Computed values

Task: estimate the r²SCAN result for Zn$_{6}$Cd$_{6}$S$_{9}$Te$_{2}$Se (space group P31m, No. 157).
Answer: volumetric mass density 4.835 g/cm3, average nearest-neighbor distance 2.420 Å, lattice parameter a 7.071 Å, lattice parameter c 13.40 Å, mean bond length at the Se site for 4-fold coordination 2.494 Å and mean bond length at the Te site for 4-fold coordination 2.648 Å

Task: estimate the HSE06 result for Ta2Al (space group I41/amd).
Answer: mean density of states in a window of roughly ±0.4 eV centred on E$_{F}$ 0.357 states/eV per atom

Task: estimate the r2SCAN+rVV10 result for a 2D sheet of MgGe$_{2}$I$_{6}$ (space group C2/m, No. 12) (1L).
Answer: average nearest-neighbor distance 2.957 Å, vertical distance between the top and bottom atoms 3.534 Å, lattice parameter a 4.203 Å and lattice constant b 21.89 Å

Q: What does MS-PBEl give for GaIn$_{2}$Mg$_{6}$ (space group Immm, No. 71)?
A: The mean density of states in a window of roughly ±0.4 eV centred on E$_{F}$ is 0.354 states/eV per atom.

Q: What does PET-OMat-S (machine-learned potential) give for FeReP (space group Pnma, No. 62)?
A: The bulk modulus K is 277 GPa.

Q: What does HSE06 give for a (001)-oriented slab of Ir$_{2}$ZrSi (ca. 10 Å thick, in the ordered crystal's own setting, outermost Ir sites occupied by Ru)?
A: The calculated electronic band gap is 0.0 eV.

Task: estimate the MVS result for a sheet of TaMoS3Se (space group Cm) (2 layers) (remark: doubtful).
Answer: work function φ 6.1 eV

Q: What does PBEsol give for AlGa3P2Sb2 (space group Pm)?
A: The bulk modulus K is 65 GPa.

Task: estimate the r²SCAN result for S substituting for Se (site 5 of 7) in Y4ScSe7 (space group Cm) (1 in 21).
Answer: lattice parameter a 13.14 Å, lattice constant b 3.921 Å, lattice parameter c 12.05 Å, average bond length at the dopant site (5 nearest neighbors) 2.866 Å and ΔV$_{atom}$/V$_{atom}$ -0.551 %

Q: What does PBEsol give for NbCaO$_{4}$ (space group P$\bar{1}$, No. 2)?
A: The low-frequency dielectric constant is 11.

Q: What does BEEF-vdW give for the (100) surface of LaPtGa2Al (space group Imm2) (12.8 Å film)?
A: The work function φ is 4.2 eV.

Q: What does PBEsol+DMFT give for the (100) surface of ThCr2Si2-type ErFe2Ge2 (space group I4/mmm) (5.9 Å film)?
A: The maximum long-time d-shell magnetic moment in the paramagnetic phase is 1.436 Bohr magnetons, the maximum short-time (τ = 0) d-shell moment is 2.110 Bohr magnetons and the quasiparticle mass renormalisation is 3.234.

Q: What does vdW-DF3-opt1 give for a substitutional B impurity at the N site (next to 4 Ti and 2 Zr) in MoTi$_{2}$ZrN$_{2}$ (space group P2/m, No. 10) (on 1 of 8 sublattice sites)?
A: The mean density of states in a window of roughly ±0.4 eV centred on E$_{F}$ is 0.642 states/eV per atom.

Q: What does r²SCAN give for a (001) slab of padmaite (BiPdSe) (film thickness 6.4 Å)?
A: The electron affinity (EA) is 4.3 eV.

Task: estimate the HSE12 result for a (11-20) film of Pt2NiAg (about 8 Å thick).
Answer: mean density of states in a window of roughly ±0.2 eV centred on E$_{F}$ 0.205 states/eV per atom, degree of spin polarisation around E$_{F}$ -29.25 % and largest local magnetic moment (spin contribution) 1.530 Bohr magnetons

Q: What does HSE06 give for a neutral Al vacancy in Al$_{2}$LaBaGe$_{2}$ (space group P$\bar{3}$m1, No. 164) (relative to the pure elements, supercell of 54 atoms) (remark: doubtful: it includes the strain energy of another functional's geometry)?
A: The defect formation enthalpy ΔH$_{f}$ is 0.7 eV.

Task: estimate the rev-vdW-DF2 result for H$_{6}$Cd$_{2}$SeSBr$_{6}$ (space group P1, No. 1).
Answer: mixing energy relative to H$_{3}$CdSBr$_{3}$ and H$_{3}$CdSeBr$_{3}$ in the P1 structure 0.083 meV per atom

Task: estimate the HISS+SOC result for a 2D sheet of Ga$_{2}$TeS (space group P6$_{3}$mc, No. 186) (1L) (remark: doubtful).
Answer: IP 5.2 eV

Q: What does r2SCAN+rVV10 give for NiYF$_{5}$(100) surface (space group C2/c, No. 15) (film thickness 8.1 Å) (remark: not the ground state)?
A: The surface energy γ is 1.0 J/m².

Q: What does HSE06 give for Hg3Zn5S4Te4 (space group Pm) (remark: doubtful)?
A: The calculated largest energy gap near the Fermi level is 0.330 eV.

Task: estimate the HSEsol result for the (100) surface of Ta2Au (space group Fmmm) (9.1 Å film).
Answer: work function φ 4.0 eV

Q: What does r²SCAN give for a neutral N vacancy (next to 3 Hf and 3 Y) in Y2HfN3 (space group P-3m1) (24-atom cell, from the pure elements) (remark: doubtful)?
A: The defect formation enthalpy ΔH$_{f}$ is 4.5 eV.

Task: estimate the SevenNet-0 (machine-learned potential) result for a neutral K vacancy in K3WS4 (space group I-43m) (32-atom cell, from the pure elements).
Answer: defect formation enthalpy ΔH$_{f}$ 1.1 eV

Task: estimate the HSE06 result for neutral Mg on the Cu site in Ga$_{2}$Cu$_{2}$ScMg (space group P$\bar{3}$m1, No. 164) (periodic cell with 36 atoms).
Answer: mean density of states in a window of roughly ±0.4 eV centred on E$_{F}$ 0.324 states/eV per atom

Task: estimate the LDA result for a substitutional Al impurity at the In site in L12 InAg$_{3}$ (on 1 of 8 sublattice sites) (remark: doubtful).
Answer: mean density of states in a window of roughly ±0.4 eV centred on E$_{F}$ 0.322 states/eV per atom

Q: What does HSEsol give for the (100) surface of MnFeCoNi (space group I-4m2) (3.5 Å film)?
A: The magnetic moment per atom is 2.5 μB per atom.

Q: What does r²SCAN give for Zn$_{2}$CdSe$_{3}$(11$\bar{2}$0) surface (space group P3m1, No. 156) (film thickness 6.1 Å)?
A: The IP is 5.9 eV.

Task: estimate the HSE06+D3(BJ) result for a 2D sheet of In$_{8}$Te$_{2}$Se$_{3}$S$_{3}$ (space group Cm, No. 8) (1L).
Answer: m$_{e}$* 0.21 mₑ

Q: What does MACE-MPA-0 (machine-learned potential) give for W$_{2}$MoNb (space group Imm2, No. 44)?
A: The Hill shear modulus is 119.2 GPa, the Hill Young's modulus E$_{H}$ is 317.5 GPa, the highest Gamma-point phonon wavenumber of the calculated cell is 250.1 cm-1, the mixing energy relative to NbMo$_{3}$ and NbW$_{3}$ in the Immm structure is 8.941 meV per atom, the Poisson's ratio (Voigt–Reuss–Hill average) is 0.331 and the longitudinal sound velocity v$_{l}$ (polycrystalline) is 5.790 km s⁻¹.

Q: What does PBEsol give for Ga$_{2}$MnTiY$_{2}$B (space group Cm, No. 8)?
A: The bulk modulus K is 96 GPa.

Q: What does HSEsol give for BaLiP(11$\bar{2}$0) surface (space group P6$_{3}$/mmc, No. 194) (film thickness 9.0 Å)?
A: The electron affinity (EA) is 1.9 eV.

Q: What does LDA give for Al$_{3}$IrHf$_{2}$(10$\bar{1}$0) surface (space group P6$_{3}$/mmc, No. 194) (film thickness 4.5 Å) (remark: doubtful: it includes the strain energy of another functional's geometry)?
A: The surface energy γ is 2.2 J/m².